DFT results

With r²SCAN, we obtain for Mo5 Ta6 Zn1 (Immm) an imaginary part of the dielectric constant due to interband transitions at 0.5 eV of 98, an imaginary part of the dielectric constant due to interband transitions at 0.75 eV of 74, an imaginary part of the dielectric constant due to interband transitions at 1 eV of 52, an imaginary part of the dielectric constant due to interband transitions at 1.25 eV of 41, an imaginary part of the dielectric constant due to interband transitions at 1.5 eV of 34 and an imaginary part of the dielectric constant due to interband transitions at 2 eV of 27.
With r²SCAN, we obtain for AmO2 (Fm-3m) an imaginary part of the dielectric constant due to interband transitions at 3 eV of 0.80 and an imaginary part of the dielectric constant due to interband transitions at 5 eV of 4.1.
Calculations on Ir6 V1 W1 (P-6m2) with r²SCAN yield an imaginary part of the dielectric constant due to interband transitions at 0.5 eV of 34, an imaginary part of the dielectric constant due to interband transitions at 0.75 eV of 39, an imaginary part of the dielectric constant due to interband transitions at 1 eV of 40, an imaginary part of the dielectric constant due to interband transitions at 1.25 eV of 32, an imaginary part of the dielectric constant due to interband transitions at 1.5 eV of 40 and an imaginary part of the dielectric constant due to interband transitions at 2 eV of 40.
Calculations on Ag1 Hf2 In1 (P4/mmm) with r²SCAN yield an imaginary part of the dielectric constant due to interband transitions at 0.5 eV of 49, an imaginary part of the dielectric constant due to interband transitions at 0.75 eV of 54, an imaginary part of the dielectric constant due to interband transitions at 1 eV of 45, an imaginary part of the dielectric constant due to interband transitions at 1.25 eV of 31, an imaginary part of the dielectric constant due to interband transitions at 1.5 eV of 21 and an imaginary part of the dielectric constant due to interband transitions at 2 eV of 12.
Calculations on Mo6 Ta1 W5 (Immm) with r²SCAN yield an imaginary part of the dielectric constant due to interband transitions at 3 eV of 25 and an imaginary part of the dielectric constant due to interband transitions at 5 eV of 24.
Calculations on NdPt2Si2 (P4/nmm) with r²SCAN yield an imaginary part of the dielectric constant due to interband transitions at 0.5 eV of 45, an imaginary part of the dielectric constant due to interband transitions at 0.75 eV of 30, an imaginary part of the dielectric constant due to interband transitions at 1 eV of 25, an imaginary part of the dielectric constant due to interband transitions at 1.25 eV of 23, an imaginary part of the dielectric constant due to interband transitions at 1.5 eV of 16 and an imaginary part of the dielectric constant due to interband transitions at 2 eV of 10.
With r²SCAN+rVV10, we obtain for Bi4 Sr3 Zn2 (C2/m) an imaginary part of the dielectric constant due to interband transitions at 3 eV of 16 and an imaginary part of the dielectric constant due to interband transitions at 5 eV of 6.9.
Calculations on Ba3YBi2O9 (P-3m1) with r²SCAN yield an imaginary part of the dielectric constant due to interband transitions at 3 eV of 2.3 and an imaginary part of the dielectric constant due to interband transitions at 5 eV of 1.1.
With r²SCAN, we obtain for Au5 Y1 (Cm) an imaginary part of the dielectric constant due to interband transitions at 3 eV of 9.4 and an imaginary part of the dielectric constant due to interband transitions at 5 eV of 6.0.
With r²SCAN, we obtain for Mo2 Nb2 Ta3 (R-3m) an imaginary part of the dielectric constant due to interband transitions at 0.5 eV of 86, an imaginary part of the dielectric constant due to interband transitions at 0.75 eV of 57, an imaginary part of the dielectric constant due to interband transitions at 1 eV of 33, an imaginary part of the dielectric constant due to interband transitions at 1.25 eV of 22, an imaginary part of the dielectric constant due to interband transitions at 1.5 eV of 21 and an imaginary part of the dielectric constant due to interband transitions at 2 eV of 23.
With r²SCAN, we obtain for Y2ScRhPd2Sn3 (Amm2) an imaginary part of the dielectric constant due to interband transitions at 0.5 eV of 7.2, an imaginary part of the dielectric constant due to interband transitions at 0.75 eV of 4.7, an imaginary part of the dielectric constant due to interband transitions at 1 eV of 9.7, an imaginary part of the dielectric constant due to interband transitions at 1.25 eV of 26, an imaginary part of the dielectric constant due to interband transitions at 1.5 eV of 23 and an imaginary part of the dielectric constant due to interband transitions at 2 eV of 20.
With r²SCAN, we obtain for Au2 Pd3 Sc4 (C2/m) an imaginary part of the dielectric constant due to interband transitions at 0.5 eV of 95, an imaginary part of the dielectric constant due to interband transitions at 0.75 eV of 48, an imaginary part of the dielectric constant due to interband transitions at 1 eV of 25, an imaginary part of the dielectric constant due to interband transitions at 1.25 eV of 17, an imaginary part of the dielectric constant due to interband transitions at 1.5 eV of 15 and an imaginary part of the dielectric constant due to interband transitions at 2 eV of 9.2.
Calculations on Pt2 Si1 Sr1 (P6<sub>2</sub>22) with r²SCAN yield an imaginary part of the dielectric constant due to interband transitions at 3 eV of 13 and an imaginary part of the dielectric constant due to interband transitions at 5 eV of 6.0.
With r²SCAN, we obtain for Fe4CoGa (P4/mmm) an imaginary part of the dielectric constant due to interband transitions at 3 eV of 15 and an imaginary part of the dielectric constant due to interband transitions at 5 eV of 5.4.
With r²SCAN+rVV10, we obtain for Au1 Cs3 Po1 (P6<sub>3</sub>/m) an imaginary part of the dielectric constant due to interband transitions at 3 eV of 2.8 and an imaginary part of the dielectric constant due to interband transitions at 5 eV of 3.7.
With r²SCAN, we obtain for Ga2 Rh1 Zn1 (Cmcm) an imaginary part of the dielectric constant due to interband transitions at 3 eV of 17 and an imaginary part of the dielectric constant due to interband transitions at 5 eV of 11.
With r²SCAN, we obtain for Ag1 Ca2 Ge1 (P4/mmm) an imaginary part of the dielectric constant due to interband transitions at 3 eV of 7.3 and an imaginary part of the dielectric constant due to interband transitions at 5 eV of 4.1.
With r²SCAN, we obtain for Ir2 Y3 Zn1 (P4/mmm) an imaginary part of the dielectric constant due to interband transitions at 3 eV of 9.7 and an imaginary part of the dielectric constant due to interband transitions at 5 eV of 11.
Calculations on L12 DyAl<sub>3</sub> with r²SCAN yield an imaginary part of the dielectric constant due to interband transitions at 0.5 eV of 3.5, an imaginary part of the dielectric constant due to interband transitions at 0.75 eV of 6.4, an imaginary part of the dielectric constant due to interband transitions at 1 eV of 12, an imaginary part of the dielectric constant due to interband transitions at 1.25 eV of 15, an imaginary part of the dielectric constant due to interband transitions at 1.5 eV of 16 and an imaginary part of the dielectric constant due to interband transitions at 2 eV of 34.
Calculations on Ir7Al (Fm-3m) with r²SCAN yield an imaginary part of the dielectric constant due to interband transitions at 3 eV of 15 and an imaginary part of the dielectric constant due to interband transitions at 5 eV of 9.8.
With r²SCAN, we obtain for A15 trichromium silicide an imaginary part of the dielectric constant due to interband transitions at 0.5 eV of 40, an imaginary part of the dielectric constant due to interband transitions at 0.75 eV of 44, an imaginary part of the dielectric constant due to interband transitions at 1 eV of 34, an imaginary part of the dielectric constant due to interband transitions at 1.25 eV of 38, an imaginary part of the dielectric constant due to interband transitions at 1.5 eV of 37 and an imaginary part of the dielectric constant due to interband transitions at 2 eV of 37.
With r²SCAN, we obtain for Ba2 Mg3 Zn4 (Cmce) an imaginary part of the dielectric constant due to interband transitions at 0.5 eV of 108, an imaginary part of the dielectric constant due to interband transitions at 0.75 eV of 76, an imaginary part of the dielectric constant due to interband transitions at 1 eV of 47, an imaginary part of the dielectric constant due to interband transitions at 1.25 eV of 30, an imaginary part of the dielectric constant due to interband transitions at 1.5 eV of 24 and an imaginary part of the dielectric constant due to interband transitions at 2 eV of 13.
With r²SCAN, we obtain for In7 La3 Zn4 (C2/m) an imaginary part of the dielectric constant due to interband transitions at 3 eV of 15 and an imaginary part of the dielectric constant due to interband transitions at 5 eV of 6.7.
Calculations on AgAu3In (P21/m) with r²SCAN yield an imaginary part of the dielectric constant due to interband transitions at 3 eV of 6.7 and an imaginary part of the dielectric constant due to interband transitions at 5 eV of 4.1.
With r²SCAN, we obtain for Al2 Ga1 Zn2 (C2/m) an imaginary part of the dielectric constant due to interband transitions at 3 eV of 7.3 and an imaginary part of the dielectric constant due to interband transitions at 5 eV of 1.5.
Calculations on Ca1 Cu1 Ga1 La1 (F-43m) with r²SCAN yield an imaginary part of the dielectric constant due to interband transitions at 3 eV of 6.2 and an imaginary part of the dielectric constant due to interband transitions at 5 eV of 5.1.
With r²SCAN, we obtain for Cu1 Pd9 Zr2 (P4/mmm) an imaginary part of the dielectric constant due to interband transitions at 0.5 eV of 49, an imaginary part of the dielectric constant due to interband transitions at 0.75 eV of 40, an imaginary part of the dielectric constant due to interband transitions at 1 eV of 18, an imaginary part of the dielectric constant due to interband transitions at 1.25 eV of 14, an imaginary part of the dielectric constant due to interband transitions at 1.5 eV of 18 and an imaginary part of the dielectric constant due to interband transitions at 2 eV of 36.
Calculations on C2 Ir1 U2 (I4/mmm) with r²SCAN yield an imaginary part of the dielectric constant due to interband transitions at 3 eV of 14 and an imaginary part of the dielectric constant due to interband transitions at 5 eV of 9.6.
With r²SCAN, we obtain for Au1 Pt1 Zn4 (C2/m) an imaginary part of the dielectric constant due to interband transitions at 3 eV of 11 and an imaginary part of the dielectric constant due to interband transitions at 5 eV of 7.2.
With r²SCAN, we obtain for Au1 Cu1 Ti1 Zn1 (F-43m) an imaginary part of the dielectric constant due to interband transitions at 0.5 eV of 2.4, an imaginary part of the dielectric constant due to interband transitions at 0.75 eV of 44, an imaginary part of the dielectric constant due to interband transitions at 1 eV of 48, an imaginary part of the dielectric constant due to interband transitions at 1.25 eV of 34, an imaginary part of the dielectric constant due to interband transitions at 1.5 eV of 19 and an imaginary part of the dielectric constant due to interband transitions at 2 eV of 14.
Calculations on Mo1 Nb4 W3 (Pmmm) with r²SCAN yield an imaginary part of the dielectric constant due to interband transitions at 3 eV of 21 and an imaginary part of the dielectric constant due to interband transitions at 5 eV of 22.
With r²SCAN, we obtain for Ca1 Ga2 La1 Pt2 (P-3m1) an imaginary part of the dielectric constant due to interband transitions at 0.5 eV of 66, an imaginary part of the dielectric constant due to interband transitions at 0.75 eV of 45, an imaginary part of the dielectric constant due to interband transitions at 1 eV of 30, an imaginary part of the dielectric constant due to interband transitions at 1.25 eV of 21, an imaginary part of the dielectric constant due to interband transitions at 1.5 eV of 12 and an imaginary part of the dielectric constant due to interband transitions at 2 eV of 8.0.